Calculated properties

The neutral point defect Vac_Ru in NiRuGe4 [Fmmm] (24-site supercell) was studied in r²SCAN, where its average DOS within approximately ±0.4 eV of the Fermi level equals 0.393 states/eV per atom.

Within HISS, Pt2CuAl [Pmmm] is found to have an average DOS within approximately ±0.4 eV of the Fermi level of 0.183 states/eV per atom.

The point defect As_N (site 8 of 8) in Ga4In3ScN8 [Pm] (1 in every 16 substituted) was studied in r²SCAN, where its substitution energy equals 1.3 eV.

Within HSE06, W2MoGe3Si3 [Fmm2] is found to have an average DOS within approximately ±0.4 eV of the Fermi level of 0.096 states/eV per atom.

The point defect Ag_Ru (site 1 of 2) in Al6CoRh2Ru3 [C2/m] (1 in every 6 substituted) was studied in PET-MAD-S 1.6 (machine-learned potential), where its substitution energy equals 1.3 eV.

Within v2-sregTM, a neutral Se vacancy (site 1 of 4) in Ta2MoSe4Te2 [P3m1] (36-atom cell) (remark: doubtful: the cells may differ in a second way, such as a distortion that only some of them made, so their differences needn't come from the stated change) is found to have an average DOS within approximately ±0.4 eV of the Fermi level of 0.434 states/eV per atom.

the hexagonal YSi2 (10-11) surface (thickness t = 15.7 Å) was studied in MS-PBEl, where its vacuum work function equals 3.9 eV. As measured, YSi2 (phase not stated) has a work function of 3 eV.

Within PBEsol, a neutral Ti interstitial in HfTiAsP [P63mc] (32-atom cell, from the pure elements) is found to have a formation energy of 2.0 eV.

Within LDA, SnCd3Se4 [P4/mmm] is found to have an average DOS within approximately ±0.4 eV of the Fermi level of 0.168 states/eV per atom.

Within r²SCAN, a sheet of WMoSSe3 [Pmc21] (2 layers) is found to have a calculated smallest direct gap of 1.503 eV.

Within HSE06, the neutral point defect H_i in K2SiAs2 [Ibam] (30-atom simulation cell, with respect to the elemental phases) (remark: doubtful: it includes the strain energy of another functional's geometry) is found to have a formation energy of 1.6 eV.

Within r²SCAN, the neutral point defect Vac_Ru (site 2 of 2) in ZnRu4Ti5 [P4/mmm] (40-site supercell) is found to have a mean radial shift ⟨Δr⟩ of the defect's first neighbours (negative if inward) of -0.057 Å and a largest atomic shift in the host crystal of 0.075 Å.

Within PET-OMat-S (machine-learned potential), Sr4Mg4Ga3Sn [Pm] is found to have a bulk modulus of 32 GPa.

Within r2SCAN+D3(BJ), ZrSe2Br2 [P-1] is found to have a V/N of 28 Å³/atom.

The point defect Pd_Au in Zn3Au2 [P-3m1] (1 in every 18 substituted) was studied in MVS, where its average DOS within approximately ±0.4 eV of the Fermi level equals 0.332 states/eV per atom.

Within r²SCAN, L12 Fe3Ni [Pm-3m] is found to have a net magnetic moment μ of 2.2 μ_B/atom.